Simulation summary

Rb2SrCuF6 [I4/mmm, no. 139] by r2SCAN shifted to the HSE06 gap -> static refractive index n(0) 1.44, electronic contribution to the dielectric constant 2.07, real refractive index (589 nm) 1.44, long-wavelength birefringence 0.012, double refraction for 589 nm light 0.012, Abbe coefficient 100
CaPt5B2 [Immm, no. 71] by r2SCAN -> product of resistivity and electron mean free path along the least favourable axis 19.1 ×10⁻¹⁶ Ω m²
Hf4Ni3As8 [P-4m2] by r2SCAN -> unscreened Drude plasma energy 4.23 eV, minimum unscreened plasma energy over polarizations 1.91 eV, lowest-energy plasmon 19.71 eV, −Re(ε)/Im(ε) at a wavelength of 633 nm 0.12, solar energy absorption of an opaque layer 39 %, daylight transmission at 10 nm thickness 24 %
La(SH)2Br [P2_1/m, no. 11] by r2SCAN -> occupied S 3p band center relative to the valence band maximum -2.33 eV, 4p orbital population per Br atom (occupied states) 5.4, occupied Br 4p band center relative to the valence band maximum -2.29 eV
Tc2H [P-3m1, no. 164] by r2SCAN -> 4d orbital population per Tc atom (occupied states) 6.1, occupied Tc 4d band center relative to the Fermi level -2.85 eV, 1s orbital population per H atom (occupied states) 1.1, occupied H 1s band center relative to the Fermi level -7.99 eV
CaHg(SO4)2 [P-3m1, no. 164] by r2SCAN -> electron density-of-states effective mass 0.81 m₀, conduction band effective density of states Nc at 300 K 1.8e+19 per cm³, energy difference between the first and second conduction bands 3.84 eV, hole effective mass 2.6 m₀, effective hole mass for density of states calculations 8.9 m₀, Nv at 300 K 6.7e+20 per cm³
ordered Ba0.5Ca0.5Pd5 [Pmmm, no. 47] by r2SCAN -> mean net atomic charge of Ba from Bader analysis 1.30 e, mean net atomic charge of Ca from Bader analysis 1.48 e, mean net atomic charge of Pd from Bader analysis -0.28 e
Na3Cr3VSe8 [R-3m, no. 166] by r2SCAN -> modulus of the chromium nuclear quadrupole coupling e²Qq/h 1.05 MHz, maximum chromium nuclear quadrupole resonance (NQR) frequency 0.545 MHz, EFG Vzz (V) 5.05 ×10²¹ V/m², asymmetry parameter η of the V EFG tensor 0.00, modulus of the vanadium nuclear quadrupole coupling e²Qq/h 6.35 MHz, maximum vanadium nuclear quadrupole resonance (NQR) frequency 1.36 MHz
Ca2Mn3CuGe4 [P-4m2] by r2SCAN -> EFG Vzz (Ca) -0.35 ×10²¹ V/m², asymmetry parameter η of the Ca EFG tensor 0.62, modulus of the calcium nuclear quadrupole coupling e²Qq/h 0.342 MHz, maximum calcium nuclear quadrupole resonance (NQR) frequency 0.070 MHz, EFG Vzz (Cu) 0.25 ×10²¹ V/m², asymmetry parameter η of the Cu EFG tensor 0.00
Sr2IrSi2 [C2/m, no. 12], 193Ir Mössbauer parameters by r2SCAN -> Ir Mössbauer isomer shift with respect to iridium metal 0.36 mm/s
TlCuCrCl6 [C2, no. 5] by r2SCAN+U+rVV10 -> electron effective mass m* 26.00 m₀
AuGa5Te8 [C2, no. 5] by r2SCAN+rVV10 -> elastic constant C11 68.0 GPa, elastic constant C12 29.3 GPa, elastic constant C13 13.0 GPa, elastic constant C22 56.3 GPa, elastic constant C23 28.9 GPa, elastic constant C33 68.6 GPa
Mg2Fe3Ge [P63/mmc] by r2SCAN -> EFG Vzz (Mg) -1.14 ×10²¹ V/m², asymmetry parameter η of the Mg EFG tensor 0.00, modulus of the magnesium nuclear quadrupole coupling e²Qq/h 5.47 MHz, maximum magnesium nuclear quadrupole resonance (NQR) frequency 1.64 MHz, EFG Vzz (Fe) -9.09 ×10²¹ V/m², asymmetry parameter η of the Fe EFG tensor 0.09
Ca5Ge2N6 [C2/m] by r2SCAN -> E(VB) − E(VB−1) 0.03 eV
YMg2Ga4 [C2/c, no. 15] by r2SCAN -> real relative permittivity (n² − k²) at 633 nm 1.4, absorptive part ε2 of the complex permittivity for 633 nm light 25
C16H11CdIN2O [P-1, no. 2] by r2SCAN+rVV10 -> cell volume per atom 11.5 A^3/atom
TlYZnSe3 [Cmcm] by r2SCAN + SOC -> valence-band spin splitting 0.00 meV, valence-band spin-splitting coefficient α 0.00 eV Å, spin-splitting energy ΔE (CB) 0.00 meV, spin-splitting strength α in the conduction band 0.00 eV Å
AgZn2BO4 [I-42m] by r2SCAN -> valence-band hole effective mass within the ab plane 1.1 m₀, effective hole mass along the crystallographic c axis 7.4 m₀
KLi2LaSb2 [P-3m1] by HSE06 -> computed smallest valence-to-conduction band separation at the same k-point 1.69 eV, computed Eg (with SOC) 0.87 eV, computed Eg^dir (with SOC) 1.53 eV
Cs3Sr2CaF9 [P-3m1, no. 164] by r2SCAN -> mean net atomic charge of Cs from Bader analysis 0.91 e, mean net atomic charge of Sr from Bader analysis 1.69 e, mean net atomic charge of Ca from Bader analysis 1.67 e, mean net atomic charge of F from Bader analysis -0.86 e
UI2Br4 [P-1, no. 2] by r2SCAN+rVV10 -> hole mass mh at 4 degrees from [10−1] 1.2 m₀, hole mass mh at 10 degrees from [101] 2.2 m₀, effective hole mass at 4 degrees from the direction perpendicular to the a–c plane 14 m₀
Nb2Ir2InBi [I-42d] by r2SCAN shifted to the HSE06 gap + SOC -> computed offset of the absorption onset above the band gap 0.44 eV, direct absorption edge (α = 10 μm⁻¹) 1.88 eV, direct contribution to the absorption coefficient at 589 nm 28 per μm, ideal solar conversion efficiency of a 0.5 micron thick PV cell without phonon-assisted absorption 22.2 %
La4Ir3Ga [Pmm2, no. 25] by r2SCAN -> mean net atomic charge of La from Bader analysis 1.37 e, mean net atomic charge of Ir from Bader analysis -1.61 e, mean net atomic charge of Ga from Bader analysis -0.64 e
ordered Cs2Te0.8Se0.2 [I4/m, no. 87] by r2SCAN+rVV10 -> E above hull 22 meV atom⁻¹, cohesive energy Ec 2.61 eV atom⁻¹, density 3.80 g/cm3, SOC-corrected formation energy -1.245 eV atom⁻¹